DFT results

PBEsol predicts that Ba3Hf2PbO9 (P-3m1) has a mean atomic volume of 14.7 Å³/atom.
r²SCAN gives K₆O₂Te (#162) a mean atomic volume of 34.4 Å³/atom.
PBEsol predicts that Pd₃RuSi₈ (#221) has a mean atomic volume of 15.4 Å³/atom.
PBEsol predicts that BaLaZn₂Sn₂ (#164) has a mean atomic volume of 27.8 Å³/atom.